Calculated properties

Calculations on Y6In2Ga (P-62m) with DFT (r2SCAN) yield an A^U of 0.89.
With DFT (r2SCAN), we obtain for tetragonal LaIr2Sb2 (No. 129) an A^U of 0.19.
Calculations on tetragonal CoNi2Zn (No. 123) with DFT (r2SCAN) yield an A^U of 1.1.